Calculated properties

monoclinic Pt2GeSiTe2 in P2_1, #4 / r2SCAN+rVV10 / theoretical density: 10.22 g/cm³ / ΔE vs. competing phases: 23 meV per atom / E_coh per atom: 4.88 eV per atom
K2Si2O5 in R3 / r2SCAN / magnetic moment: 0.00 μB/atom